{"formula": "tetragonal strontium molybdate(VI)", "case": "substitutional Y on the Mo site (Y_Mo), 12.5% Y doping", "xc": "AK13", "total magnetic moment per cell [Bohr magnetons]": 3, "largest atomic spin magnetic moment [Bohr magnetons]": 0.572}
{"formula": "RuPdCaGe2", "sg": "I-4m2", "case": "substitutional In on the Pd site (In_Pd), 1 of 5 replaced", "xc": "DFT-r2SCAN", "substitution energy [eV]": 2.38}
{"formula": "VTi5C2N4", "sg": "Cm", "case": "substitutional W on the Ti site (W_Ti) (site 4 of 5), 1 of 15 replaced", "xc": "r2SCAN+SOC", "remark": "doubtful: it includes the strain energy of another functional's geometry", "substitution energy [eV]": 3.88}
{"formula": "Rh2Ir3", "sg": "I4/mmm", "case": "neutral missing Ir atom (v_Ir) (next to 4 Ir and 8 Rh), 25-atom cell, Rh-rich growth conditions", "xc": "MS-B86bl", "remark": "doubtful: it includes the strain energy of another functional's geometry", "defect formation enthalpy ΔHf [eV]": 1.85}
{"formula": "InAuCu7", "sg": "Imm2", "xc": "DFT-PBEsol", "density of states N(E) averaged over approximately EF ± 0.4 eV [states/eV per atom]": 0.311, "formation energy referenced to the C2/m phases of Au8In and Cu8In [meV atom⁻¹]": -14.92}
{"formula": "SnInAg5", "sg": "P4/mmm", "case": "substitutional Ge on the Sn site (Ge_Sn), 1 of 4 replaced", "xc": "optB88-vdW", "remark": "doubtful", "density of states N(E) averaged over approximately EF ± 0.4 eV [states/eV per atom]": 0.360}
{"formula": "Ta4Nb4CN3", "sg": "P3m1", "xc": "BEEF-vdW", "density of states N(E) averaged over approximately EF ± 0.4 eV [states/eV per atom]": 0.417}
{"formula": "zirconium(IV) selenide", "sg": "R-3m", "case": "2D sheet, 2-layer", "xc": "TASK", "remark": "doubtful", "electron effective mass m* [m₀]": 0.42}
{"formula": "Cd2Zn4S3Te3", "sg": "P3m1", "case": "Ag substituting for Cd (next to 3 S and 1 Te), 1 in 8", "xc": "optPBE-vdW", "remark": "doubtful", "total magnetic moment per cell [Bohr magnetons]": 0.378, "largest atomic spin magnetic moment [Bohr magnetons]": 0.057}
{"formula": "AlCrSe3", "sg": "Cmc2_1", "case": "2D sheet, 2-layer", "xc": "DFT-HSE06", "calculated energy band gap [eV]": 1.34}
{"formula": "BaZnGa", "sg": "Pnma", "case": "(010) surface, 7.3 Å film", "xc": "DFT (LDA)", "density of states N(E) averaged over approximately EF ± 0.2 eV [states/eV per atom]": 0.813}
{"formula": "MgMnIn4Se8", "sg": "R3m", "case": "I substituting for Se (next to 4 In), 1 in 16", "xc": "DFT-r2SCAN", "remark": "not the ground state", "length of lattice vector a [angstrom]": 8.055, "lattice constant c [angstrom]": 19.57, "mean dopant-site bond length (CN = 4) [angstrom]": 3.275, "change in average atomic volume [%]": 1.273}
{"formula": "K2NiPbN6O12", "sg": "Fm-3", "xc": "DFT-r2SCAN", "largest atomic spin magnetic moment [Bohr magnetons]": 1.516}
{"formula": "Pd8Nb", "case": "(100) slab, ~8 Å slab cut parallel to {110} of the cubic parent structure, with Pt occupying the outermost Pd sites", "xc": "DFT-r2SCAN", "density of states N(E) averaged over approximately EF ± 0.2 eV [states/eV per atom]": 1.178}
{"formula": "L12 AlPt3", "case": "substitutional Si on the Al site (Si_Al), 1 of 8 replaced", "xc": "DFT-r2SCAN", "substitution energy [eV]": 1.41}
{"formula": "Cd2KRbAs2", "sg": "P4mm", "xc": "DFT-r2SCAN", "length of lattice vector a [angstrom]": 4.607, "lattice constant c [angstrom]": 8.139}